Calculated properties

Compound; Symmetry; Theory; Remark; Energy of formation [eV per atom]
Ir₂PdAl₃; P4/mmm, tetragonal; vdW-DF3-opt2; doubtful: it includes the strain energy of another functional's geometry; -0.91